DFT results

AgAuF₄ (silver gold fluoride) [I4/mcm], -1% biaxial strain in the (001) plane by r²SCAN -> energy relative to the unstrained cell 0.744 meV/atom, mean in-plane stress, positive in tension -0.538 GPa
intermetallic ZrCoBi [F4̄3m], +1.5% uniaxial strain along [110] by DFT-LDA -> energy relative to the unstrained cell 2.343 meV/atom, uniaxial stress, positive in tension 2.579 GPa
Ca2Pd2Ge [Fdd2], -0.5% biaxial strain in the (100) plane by CHGNet 0.3.0 (machine-learned potential) -> energy relative to the unstrained cell 0.173 meV/atom, mean in-plane stress, positive in tension -0.263 GPa
ordered In₀.₈Al₀.₂P [R3m], -1% uniaxial strain along [0001] by PET-OMat-S+D3(BJ) (machine-learned potential) -> energy relative to the unstrained cell 0.898 meV/atom, uniaxial stress, positive in tension -1.155 GPa
HfGe₃O₈ [Cmmm], -1.2% biaxial strain in the (001) plane by r²SCAN -> energy relative to the unstrained cell 4.106 meV/atom, mean in-plane stress, positive in tension -5.127 GPa
Mg₅Zn₂O₇ (magnesium zinc oxide) [I4/mmm], +2.4% uniaxial strain along [001] by rigid-ion Morse (force field) -> energy relative to the unstrained cell 3.652 meV/atom, uniaxial stress, positive in tension 4.962 GPa
ScRuP (scandium ruthenium phosphide) [P6̄2m], -1% biaxial strain in the (0001) plane by PET-OMAD-S (machine-learned potential) -> energy relative to the unstrained cell 2.681 meV/atom, mean in-plane stress, positive in tension -3.043 GPa
Cd2SSe [Pm], -1% uniaxial strain along [100] by Stillinger-Weber (force field) -> energy relative to the unstrained cell 0.747 meV/atom, uniaxial stress, positive in tension -0.917 GPa
MgGa2GeN4 [I-4], +1.5% biaxial strain in the (001) plane, other dimensions held by PET-OMat-S (machine-learned potential) -> energy relative to the unstrained cell 5.619 meV/atom, mean in-plane stress, positive in tension 4.889 GPa
GeSSe, two-dimensional crystal, -1.5% biaxial strain in its plane by LAK (remark: doubtful) -> energy relative to the unstrained cell 5.947 meV/atom
WSiGe [P3₂12], +0.75% uniaxial strain along [0001] by r²SCAN -> energy relative to the unstrained cell 0.783 meV/atom, uniaxial stress, positive in tension 2.309 GPa
MoGeSi [I4mm], -1.2% biaxial strain in the (110) plane by MACE-MPA-0 (machine-learned potential) -> energy relative to the unstrained cell 6.360 meV/atom, mean in-plane stress, positive in tension -6.066 GPa